Simulation summary

| Formula | System | Theory | Remark | Initial-state contribution to the In 1s binding energy shift from the average over In atoms in the defect-free film [eV] | Change in the atom's initial-state In 1s binding energy on introducing the defect [eV] |
|---|---|---|---|---|---|
| amorphous In-Ga-Zn-O (In:Ga:Zn = 3:2:1) | In atom (bonded to 6 O; 3.84 Å from the defect) at an O vacancy holding one H (charge +1; as H on metal; the missing O was bonded to 1 Ga and 3 Zn; nearest metals Ga at 1.8 Å, Zn at 2.1 Å, Zn at 2.4 Å, Zn at 2.5 Å and In at 3.2 Å) | r²SCAN | not checked against measurements; a learned potential made the glass; without the cell's charged background, about 0.2 eV higher per unit of positive charge; with the core hole its sign may differ | -0.05 | -0.19 |
| amorphous In-Ga-Zn-O (In:Ga:Zn = 10:1:1) | In atom (bonded to 6 O; 3.26 Å from the defect) at interstitial H (charge +1; as a hydroxyl; nearest metals In at 2.6 Å, In at 2.6 Å, Zn at 2.7 Å, In at 2.8 Å and In at 3.3 Å) | r²SCAN | not checked against measurements; a learned potential made the glass; without the cell's charged background, about 0.2 eV higher per unit of positive charge; with the core hole its sign may differ | -0.27 | 0.17 |
| amorphous In-Ga-Zn oxide (In:Ga:Zn = 3:1:1) | In atom (bonded to 6 O; 2.49 Å from the defect) at an O vacancy (charge +2; the missing O was bonded to 2 In and 1 Ga; nearest metals Ga at 1.8 Å, In at 2.0 Å, In at 2.5 Å, In at 3.4 Å and Zn at 3.5 Å) | r²SCAN | not checked against measurements; a learned potential made the glass; includes a lasting rearrangement of the glass; without the cell's charged background, about 0.2 eV higher per unit of positive charge; with the core hole its sign may differ | 0.35 | 0.04 |